Calculations on Au1 Ir1 Ta1 (No. 62) with DFT (r2SCAN) yield a calculated bandgap energy of 0.00 eV.